Computed values

Q: What does r²SCAN+rVV10 give for a full inhibitor layer of pinacolborane (bound by HBpin + H* → BC6H12O2* + H2) on amorphous Al2O3 with 7.2 OH/nm² (supercell area 1.11 nm², surface density 2.7 molecules per nm²) (remark: one patch of a glass that a learned potential made; the slab has a lower form)?
A: The diameter of the widest opening once the most weakly held molecule is removed is 3.3 Å, the fraction of the surface covered by the molecules' van der Waals spheres is 0.85, the diameter of the widest opening is 3.2 Å and the mean height of the molecules' top atoms above the surface is 4.9 Å.

Q: What does HSE06 ΔSCF on r²SCAN+rVV10 geometries give for a surface N atom (bonded to 3 Si; 3.7 Å below the adsorbate-free surface's top heavy atom) beside intact adsorbed Hf(NMe2)4 on non-crystalline Si3N4 functionalized with NH2 at 4.3 groups/nm² and NH at 4.3 groups/nm² (adsorption density 0.86 nm⁻²) (remark: its lab check passed, but had no case like this; one small patch, and a learned potential made the glass; the surface is metastable, as it has a lower form; a bond of the surface opens)?
A: The core-level N 1s binding energy (from the vacuum level of the adsorbate-free surface, calibrated to one measured line) is 401.28 eV and the core-level N 1s binding-energy shift (relative to the substrate's own line) is 0.21 eV.

Task: estimate the HSE06-D3(BJ)//r²SCAN+rVV10 result for tetrakis(dimethylamido)titanium adsorbed on a full inhibitor layer of aniline (bound by aniline + OH* → C6H6N* + H2O; 2.7 per nm²), less one molecule per cell, on amorphous TiO2 with 4.1 OH/nm² (1.46 nm² surface unit cell) (remark: not checked against measurements; one patch of a glass that a learned potential made).
Answer: molecular adsorption energy (negative if bound) -1.54 eV

Task: estimate the CCSD(T)//ωB97X-D3(BJ) result for the gas-phase dissociative ionization e⁻ + SiF2(NEtMe) → SiF(NEtMe) + F⁺ + 2 e⁻ (remark: not checked against measurements).
Answer: thermochemical threshold energy at 0 K 21.78 eV